Simulation summary

HgZn5SeTe5 (Cm) / evGW0@r2SCAN / calculated largest E_g near the Fermi energy: 1.558 eV / calculated HOMO-LUMO gap: 1.558 eV
cubic double perovskite Sr2AlNbO6, Ta_Nb center, 1/4 substitution / MS1 / calculated largest E_g near the Fermi energy: 3.482 eV / calculated HOMO-LUMO gap: 3.482 eV
NaFeAlH6 (P312) / HSE06 / calculated largest E_g near the Fermi energy: 3.508 eV / calculated HOMO-LUMO gap: 3.508 eV
K3MoO3F3 (R3), Ta_Mo center, with 25% tantalum / PBEsol / calculated largest E_g near the Fermi energy: 3.608 eV / calculated HOMO-LUMO gap: 0.246 eV